First-principles data

## KAlNb2O6 in I-42m, on the lattice of KScNb2O6
DFT-PBEsol results
density of states within about 0.2 eV of the Fermi level: 0.519 states/eV per atom

## monoclinic GeIr3Nb3Si2Sn in Pm
DFT-PBEsol results
density of states within about 0.2 eV of the Fermi level: 0.628 states/eV per atom

## L11 CuNi in R-3m, -0.8% uniaxial strain along [1-100]
DFT-PBEsol results
remark: doubtful
density of states within about 0.2 eV of the Fermi level: 0.846 states/eV per atom

## trigonal Si7Sn in P3m1
DFT (LDA) results
density of states within about 0.2 eV of the Fermi level: 0.094 states/eV per atom

## hexagonal N5Ta2W3 in P-6m2
rVV10 results
density of states within about 0.2 eV of the Fermi level: 0.358 states/eV per atom

## FeB-type HfSi, -2% biaxial strain in the (001) plane
DFT-PBE results
density of states within about 0.2 eV of the Fermi level: 0.240 states/eV per atom
energy relative to the unstrained cell: 14.45 meV/atom
mean in-plane stress, positive in tension: -6.969 GPa

## orthorhombic MoW in Cmmm
DFT-PBE results
density of states within about 0.2 eV of the Fermi level: 0.536 states/eV per atom
mean Fermi velocity: 7.700 10⁵ m/s

## rhombohedral As2CoNiSi2 in R3m, +3.6% shear strain between [1-100] and [11-20]
WC results
density of states within about 0.2 eV of the Fermi level: 0.451 states/eV per atom